Formula; Symmetry; Functional; n(0); High-frequency dielectric constant ε∞; Index of refraction n for 589 nm light; Optical anisotropy Δn in the long-wavelength limit; Refractive-index anisotropy at 589 nm; Vd
K3Mg2H7 (potassium magnesium hydride); I4/mmm; r2SCAN shifted to the HSE06 gap; 1.73; 2.98; 1.77; 0.002; 0.001; 24